Computed values

Task: estimate the r²SCAN result for the F–C complex (F_i–C_Si) in Si-I (most favourable atomic arrangement for each defect charge).
Answer: minimum eigenvalue of the elastic dipole tensor P(q = +1), electron chemical potential at the VBM (positive for a defect that expands the host) -11.6 eV, intermediate principal value of the elastic dipole tensor (positive = expansive) for charge state +1, Fermi level at the VBM -10.9 eV and elastic dipole tensor, max. principal value (q = +1, EF at VBM, > 0 for expansion) 0.8 eV

Q: What does DD-r2SCAN give for Na in an interstitial position in α-quartz O2Si [P3221, trigonal] (most favourable atomic arrangement for each defect charge) (remark: not checked against measurements)?
A: The minimum eigenvalue of the elastic dipole tensor P(q = +1), electron chemical potential at the VBM (positive for a defect that expands the host) is 0.4 eV, the intermediate principal value of the elastic dipole tensor (positive = expansive) for charge state +1, Fermi level at the VBM is 1.1 eV and the elastic dipole tensor, max. principal value (q = +1, EF at VBM, > 0 for expansion) is 7.7 eV.